First-principles data

[r²SCAN] thorium monosilicide in Cmcm: shear modulus of elasticity = 31 GPa, Young's modulus (Y) = 84 GPa
[r²SCAN+rVV10] CdZnBe3S5 in P1: shear modulus of elasticity = 45 GPa, Young's modulus (Y) = 115 GPa
[r²SCAN+rVV10] RbKCuVSe4 in P2/c: shear modulus of elasticity = 15 GPa, Young's modulus (Y) = 36 GPa
[r²SCAN] LiMg2AlTe4 in I-4: shear modulus of elasticity = 14 GPa, Young's modulus (Y) = 38 GPa
[r²SCAN] Mn2FeN3 in P63/mmc: shear modulus of elasticity = 70 GPa, Young's modulus (Y) = 186 GPa
[r²SCAN+rVV10] SrGdCuSe3 in Pnma: shear modulus of elasticity = 29 GPa, Young's modulus (Y) = 73 GPa
[r²SCAN+rVV10] LiTlMgZnS4 in I-4: shear modulus of elasticity = 20 GPa, Young's modulus (Y) = 54 GPa
[r²SCAN] Nb20Ir3Ga7 in Pm: shear modulus of elasticity = 85 GPa, Young's modulus (Y) = 223 GPa
[r²SCAN] In2GaO4(OH) in Pmn21: shear modulus of elasticity = 49 GPa, Young's modulus (Y) = 132 GPa
[r²SCAN] CoMn3Mo2N6 in R3m: shear modulus of elasticity = 123 GPa, Young's modulus (Y) = 317 GPa
[r²SCAN] ZnO in P42/mnm: shear modulus of elasticity = 34 GPa, Young's modulus (Y) = 95 GPa; vs lab value: ZnO (P63mc): shear modulus 45.5 GPa (single crystal, 298 K), Young's modulus 120 GPa (303 K)
[r²SCAN] PdAg2 in C2/m: shear modulus of elasticity = 40 GPa, Young's modulus (Y) = 108 GPa
[r²SCAN] PtZn3 in I4/mmm: shear modulus of elasticity = 48 GPa, Young's modulus (Y) = 130 GPa
[r²SCAN+rVV10] ScTiSb in Pnma: shear modulus of elasticity = 54 GPa, Young's modulus (Y) = 136 GPa
[r²SCAN] Th3Ni3Sb4 in I-43d: shear modulus of elasticity = 69 GPa, Young's modulus (Y) = 171 GPa
[r²SCAN] indium phosphate in Imma: shear modulus of elasticity = 48 GPa, Young's modulus (Y) = 123 GPa